According to Stillinger-Weber (force field), wurtzite CdS (P63mc) (+2.4% uniaxial strain along [0001]) has an E_strain of 4.897 meV per atom and a σ_uniaxial (tensile > 0) of 2.627 GPa.
At the r2SCAN level, sodium octafluoroprotactinate (I4/mmm) (uniaxial [001] strain of +2.4%) shows an E_strain of 2.165 meV per atom and a σ_uniaxial (tensile > 0) of 2.151 GPa.
At the GFN1-xTB (tight binding) level, γ-CuBr (F-43m) (+1.6% uniaxial strain along [110], other dimensions held) shows an E_strain of 1.354 meV per atom and a σ_uniaxial (tensile > 0) of 1.098 GPa.
At the PBE level, the calcium rhodium oxide CaRh2O4 (Fd-3m) (shear strain of +3% between the [001] and [110] directions) shows an E_strain of 2.119 meV per atom and a τ of 1.788 GPa.
At the PET-OMat-S (machine-learned potential) level, γ-calcium orthosilicate (Pnma) (+1% biaxial strain parallel to (100)) shows an E_strain of 1.442 meV per atom and an avg. in-plane stress (+ = tension) of 1.635 GPa.
At the LDA level, a sheet of PtSSe (+2% biaxial strain in its plane) shows an E_strain of 9.176 meV per atom and a mean normal membrane stress (tension positive) of 2.003 N/m.
At the rev-vdW-DF2 level, SnGeSeTe (Pmc21) (+2% biaxial strain parallel to (100)) shows an E_strain of 2.783 meV per atom and an avg. in-plane stress (+ = tension) of 0.800 GPa.
According to PBEsol, Sn3SeTe2 (C2/m) (uniaxial [010] strain of +0.8%) has an E_strain of 0.309 meV per atom and a σ_uniaxial (tensile > 0) of 0.424 GPa.
At the PET-OMat-S (machine-learned potential) level, VTaC2 (I41/amd) (+2% uniaxial strain along [100]) shows an E_strain of 6.379 meV per atom and a σ_uniaxial (tensile > 0) of 9.721 GPa.
At the PET-MAD-S 1.6 (machine-learned potential) level, Pb3STe2 (I4/mmm) (uniaxial [001] strain of +2.4%) shows an E_strain of 5.209 meV per atom and a σ_uniaxial (tensile > 0) of 2.026 GPa.
According to PBEsol, Pt2Ru2GeSi3 (Pm) ((001) in-plane biaxial strain of +3%, no out-of-plane cell relaxation) has an E_strain of 35.05 meV per atom and an avg. in-plane stress (+ = tension) of 11.65 GPa.
According to MACE-MPA-0 (machine-learned potential), the Fe-Co compound Fe5Co2 (Fmmm) (+1.6% biaxial strain parallel to (001)) has an E_strain of 7.152 meV per atom and an avg. in-plane stress (+ = tension) of 5.908 GPa.
According to GFN1-xTB (tight binding), In6P5As (C222) (-1.2% biaxial strain parallel to (001)) has an E_strain of 1.735 meV per atom and an avg. in-plane stress (+ = tension) of -0.882 GPa.
According to PET-OMAD-S (machine-learned potential), Ti2CN (R-3m) (+3% biaxial strain in the (0001) plane, other dimensions held) has an E_strain of 30.50 meV per atom and an avg. in-plane stress (+ = tension) of 16.07 GPa.
According to PET-OMat-S+D3(BJ) (machine-learned potential), tungsten(IV) sulfide (P63/mmc) (+2% biaxial strain parallel to (0001)) has an E_strain of 11.61 meV per atom and an avg. in-plane stress (+ = tension) of 5.146 GPa.
At the PET-OMAD-S (machine-learned potential) level, Cu2ZrP2 (P-3m1) (+1.2% uniaxial strain along [0001]) shows an E_strain of 1.120 meV per atom and a σ_uniaxial (tensile > 0) of 1.976 GPa.
At the PET-OMat-S (machine-learned potential) level, the magnesium cobalt oxide MgCoO2 (Pmn21) (+2% biaxial strain parallel to (010)) shows an E_strain of 4.765 meV per atom and an avg. in-plane stress (+ = tension) of 3.078 GPa.
According to PBEsol, W3MoO12 (I4mm) (-0.8% uniaxial strain along [110]) has an E_strain of 0.649 meV per atom and a σ_uniaxial (tensile > 0) of -1.727 GPa.
According to MACE-MPA-0 (machine-learned potential), a 2D form of CoC2N2S2 (uniaxial ΔL/L0 = +3% along the in-plane direction orthogonal to a shortest lattice vector) has an E_strain of 7.772 meV per atom and a uniaxial stress (tension positive) of 3.222 N/m.
According to PBE+D3(BJ), BiSb5Te6 (P3m1) (uniaxial [11-20] strain of -0.5%) has an E_strain of 0.132 meV per atom and a σ_uniaxial (tensile > 0) of -0.271 GPa.
At the r²SCAN+rVV10 level, GeBiSb3Te7 (P3m1) (+0.75% biaxial strain parallel to (0001)) shows an E_strain of 0.827 meV per atom and an avg. in-plane stress (+ = tension) of 0.551 GPa.
At the Stillinger-Weber (force field) level, Cd3S2Se (Cm) (-0.75% biaxial strain in the (100) plane) shows an E_strain of 1.085 meV per atom and an avg. in-plane stress (+ = tension) of -0.909 GPa.
According to PET-OMAD-S (machine-learned potential), a 2D form of tantalum tin telluride TaSnTe4 (ε_biax = +3% in plane) has an E_strain of 11.97 meV per atom and a mean normal membrane stress (tension positive) of 1.338 N/m.
At the r2SCAN level, trigonal Te (P3221) (+2.4% uniaxial strain along [0001]) shows an E_strain of 2.628 meV per atom and a σ_uniaxial (tensile > 0) of 0.999 GPa.
At the EAM (force field) level, the W-Mo compound WMo3 (P2/m) (uniaxial [001] strain of -1.2%) shows an E_strain of 2.525 meV per atom and a σ_uniaxial (tensile > 0) of -4.283 GPa.
According to MACE-MPA-0 (machine-learned potential), the vanadium tungsten nitride VWN2 (Imm2) (uniaxial [001] strain of +2.4%) has an E_strain of 6.838 meV per atom and a σ_uniaxial (tensile > 0) of 9.459 GPa.
According to PBEsol, ZnCdSi2O6 (Cm) (+1.5% biaxial strain in the (010) plane) has an E_strain of 4.879 meV per atom and an avg. in-plane stress (+ = tension) of 5.575 GPa.
According to MACE-MPA-0+D3(BJ) (machine-learned potential), the gadolinium gallium oxide GdGa3O6 (Cm) (+2.4% biaxial strain parallel to (001)) has an E_strain of 10.13 meV per atom and an avg. in-plane stress (+ = tension) of 5.404 GPa.
According to MACE-MPA-0 (machine-learned potential), Cd3In2SiO8 (Cm) (+2% biaxial strain parallel to (100)) has an E_strain of 4.742 meV per atom and an avg. in-plane stress (+ = tension) of 2.682 GPa.
According to PET-OMat-S (machine-learned potential), Sc4InAlN6 (C2/m) (+1% uniaxial strain along [001]) has an E_strain of 1.132 meV per atom and a σ_uniaxial (tensile > 0) of 3.212 GPa.
At the LDA level, α-cristobalite GeO2 (P41212) (-2.4% biaxial strain in the (001) plane) shows an E_strain of 1.382 meV per atom and an avg. in-plane stress (+ = tension) of -0.629 GPa.
At the MACE-MPA-0 (machine-learned potential) level, ZrO2 (Pca21) (-0.8% uniaxial strain along [001]) shows an E_strain of 0.760 meV per atom and a σ_uniaxial (tensile > 0) of -2.574 GPa.